Simulation summary

PtTeSeS3 (No. 1) was studied in HSE06+D3(BJ) (remark: doubtful), where its computed band gap equals 0.37 eV.